Simulation summary

Within PBE, HfSiN₂O in #4 is found to have a hole effective mass (harmonic mean over directions) of 2.852 m_0, an isotropic shear modulus μ (Hill approximation) of 42.79 GPa, a polycrystalline Young's modulus (Hill) of 111.4 GPa, a ν_VRH of 0.302 and a polycrystalline longitudinal sound velocity of 5.362 km s⁻¹.
MoSeS in P-3m1 (+1.6% biaxial strain in the (0001) plane, other dimensions held) was studied in LDA (remark: doubtful: the gap is so narrow that the bands may be inverted), where its hole effective mass (harmonic mean over directions) equals 0.828 m_0.
elpasolite CLLC was studied in LDA (remark: doubtful), where its hole effective mass (harmonic mean over directions) equals 1.724 m_0.
Within PBE+D3(BJ), TaMo₂ReS₈ in #25 is found to have a hole effective mass (harmonic mean over directions) of 0.724 m_0.
CdZnSe2 in Cm (-1.6% biaxial strain in the (001) plane) was studied in PBEsol, where its hole effective mass (harmonic mean over directions) equals 0.213 m_0, its E_strained − E_unstrained equals 3.409 meV atom⁻¹ and its mean in-plane stress (negative in compression) equals -1.261 GPa.
Within PBEsol, Sc₂InGaO₆ in #146 ((0001) biaxial strain, ε = +1%) (remark: doubtful) is found to have a hole effective mass (harmonic mean over directions) of 2.326 m_0.
Within LDA, lithium scandium tetrafluoride in #166 (with the lattice vectors of LiGaF₄) (remark: doubtful) is found to have a hole effective mass (harmonic mean over directions) of 2.308 m_0.
lithium metaborate in #14 (-2.25% strain along [001], no Poisson relaxation) was studied in revTPSS, where its hole effective mass (harmonic mean over directions) equals 2.041 m_0, its E_strained − E_unstrained equals 2.560 meV atom⁻¹ and its uniaxial stress (tension positive) equals -1.380 GPa.
Within PBEsol, Te₈O in #5 is found to have a hole effective mass (harmonic mean over directions) of 0.811 m_0, an isotropic shear modulus μ (Hill approximation) of 17.53 GPa, a polycrystalline Young's modulus (Hill) of 45.04 GPa, a ν_VRH of 0.285 and a polycrystalline longitudinal sound velocity of 2.973 km s⁻¹.
NaCl-type lithium iodide was studied in PBE, where its hole effective mass (harmonic mean over directions) equals 0.816 m_0.
Within WC, Si2GeN4 in P21/m (+1.2% shear strain between [100] and [010]) is found to have a hole effective mass (harmonic mean over directions) of 1.076 m_0.
Within SCAN, a two-dimensional structure of gallium nitride is found to have a hole effective mass (harmonic mean over directions) of 1.187 m_0.
ordered Mg₀.₂Zn₀.₈O in #166 (+3.38% shear deformation between [0001] and [112̄0]) was studied in PBE+D3(BJ) (remark: doubtful), where its hole effective mass (harmonic mean over directions) equals 1.110 m_0.
SnSi₂O₆ in #21 (2.5 GPa) was studied in r2SCAN, where its hole effective mass (harmonic mean over directions) equals 1.824 m_0.
CaCd2P2 in P-3m1 (+1% biaxial strain in the (0001) plane) was studied in PBEsol, where its hole effective mass (harmonic mean over directions) equals 0.170 m_0, its E_strained − E_unstrained equals 1.701 meV atom⁻¹ and its mean in-plane stress (negative in compression) equals 1.420 GPa.
WSSe in #187 was studied in vdW-DF-cx, where its hole effective mass (harmonic mean over directions) equals 0.727 m_0.
Within LDA, SnPtS₄ in #12 ((100) biaxial strain, ε = -2%) is found to have a hole effective mass (harmonic mean over directions) of 0.440 m_0, an E_strained − E_unstrained of 8.936 meV atom⁻¹ and a mean in-plane stress (negative in compression) of -3.704 GPa.
Ag2InNbO5 in P4mm was studied in r2SCAN (remark: doubtful: the gap is so narrow that the bands may be inverted), where its hole effective mass (harmonic mean over directions) equals 2.830 m_0.
Within revPBE+D3, ordered GaAs₀.₅P₀.₅ in #8 is found to have a hole effective mass (harmonic mean over directions) of 0.201 m_0.
Within PBEsol, ordered Ge₀.₁₂₅Si₀.₈₇₅ in #160 is found to have a hole effective mass (harmonic mean over directions) of 0.200 m_0.
Within r2SCAN, CaPbZr₂O₆ in #123 (remark: doubtful) is found to have a hole effective mass (harmonic mean over directions) of 1.828 m_0.
Within GFN1-xTB (tight binding), ordered MoS₀.₇₅Se₁.₂₅ in #6 (uniaxial strain ε = -0.5% along [100]) (remark: doubtful: it relaxed to a cell whose proportions differ from the given one's by over 8%) is found to have a hole effective mass (harmonic mean over directions) of 1.193 m_0, an E_strained − E_unstrained of 0.193 meV atom⁻¹ and a uniaxial stress (tension positive) of -0.625 GPa.
Within LDA, InB₇N₈ in #35 (4 GPa) (remark: doubtful) is found to have a hole effective mass (harmonic mean over directions) of 0.707 m_0.
KScTi₂O₆ in #123 was studied in r2SCAN, where its hole effective mass (harmonic mean over directions) equals 1.398 m_0.